{"compound": "PbZrTi₂O₇", "space_group": "P2₁/m, #11", "system": "at the lattice parameters of PbHf₂ZrO₇", "method": "r²SCAN", "remark": "doubtful", "electron band mass [m_e]": 3.36}
{"compound": "Ga2B2P3Sb", "space_group": "R3m", "system": "+1.5% biaxial strain in the (0001) plane", "method": "MACE-MPA-0 (machine-learned potential)", "strain-induced change in total energy [meV atom⁻¹]": 5.145, "⟨σ_∥⟩ (tension positive) [GPa]": 3.026}
{"compound": "HfTiAg", "space_group": "I4mm, #107", "method": "r²SCAN", "lattice parameter a [Å]": 3.099, "cell parameter along the c axis [Å]": 11.70, "calculated density [g/cm^3]": 9.883, "⟨d_NN⟩ [Å]": 2.877, "shortest distance between silver and a neighbouring atom [Å]": 2.855}
{"compound": "MnPd3Ni12", "space_group": "P4/mmm", "method": "r²SCAN", "theoretical bandgap [eV]": 0.00}
{"compound": "LaNiAl", "space_group": "C2/m, #12", "system": "under +3.38% shear between [010] and [100]", "method": "r²SCAN", "D(E) averaged from about 0.2 eV below to about 0.2 eV above E_F [states/eV per atom]": 0.456, "strain-induced change in total energy [meV atom⁻¹]": 3.986, "shearing stress [GPa]": 1.806}
{"compound": "ScGaInBN₄", "space_group": "Pm, #6", "method": "HSE", "theoretical bandgap [eV]": 2.48}
{"compound": "NbZr₃Se₆Te₂", "space_group": "P3m1, #156", "system": "at the lattice parameters of NbMo₃Se₆Te₂", "method": "HSE06+D3(BJ)", "theoretical bandgap [eV]": 0.00}
{"compound": "C6H2Br2N2O", "space_group": "P212121", "system": "at 4 GPa", "method": "r2SCAN+D3(BJ)-ATM", "electron band mass [m_e]": 3.19}
{"compound": "AgCuZnGeTe₄", "space_group": "I-4, #82", "system": "(001) biaxial strain, ε = +2%", "method": "HSE", "remark": "doubtful", "theoretical bandgap [eV]": 0.31}
{"compound": "Li2MnSiSe4", "space_group": "I-42m", "system": "+0.75% biaxial strain in the (001) plane", "method": "AM05", "max. atomic spin moment m_s [Bohr magnetons]": 4.234}
{"compound": "Sc₂CoGa₂", "space_group": "Amm2, #38", "method": "AM05", "D(E) averaged from about 0.2 eV below to about 0.2 eV above E_F [states/eV per atom]": 0.698}
{"compound": "TiRuAl", "space_group": "Amm2, #38", "system": "+1.5% [001] uniaxial strain", "method": "r2SCAN+rVV10", "D(E) averaged from about 0.4 eV below to about 0.4 eV above E_F [states/eV per atom]": 0.930}